Calculated properties

α-cristobalite SiO2(101) with a surface fluorine density of 4.9 nm⁻², etch step (*O)2SiF2 + HF(g) → (*O)SiF3 + *OH (HF breaking the Si-O back bond; once the site has reacted with 1 HF), computational cell spanning 1.63 nm² in the surface plane; r²SCAN+rVV10 (remark: charges from the smooth valence density); partial charge (Bader) on the reacting silicon at the transition state 3.28 e; partial charge (Bader) on the reacting oxygen at the transition state -1.55 e; partial charge (Bader) on the reacting fluorine at the transition state -0.79 e; partial charge (Bader) on the reacting hydrogen at the transition state 0.70 e
amorphous Si3N4 with 4.3 NH2 and 4.3 NH per nm², reaction MoO2Br2 → MoO2Br2* (in which the surface's Si-N bond parts) at a full inhibitor layer of acetic acid (bound by AcOH + NH2* → C2H3O2* + NH3; 4.3 per nm²), 1.16 nm² cell; r²SCAN+rVV10 (remark: one patch of a glass that a learned potential made; the slab has a lower form); Bader net atomic charge of the reacting Si at the saddle point 3.21 e; Bader net atomic charge of the reacting N at the saddle point -1.74 e; Bader net atomic charge of the reacting Mo at the saddle point 2.40 e; Bader net atomic charge of the reacting O at the saddle point -1.16 e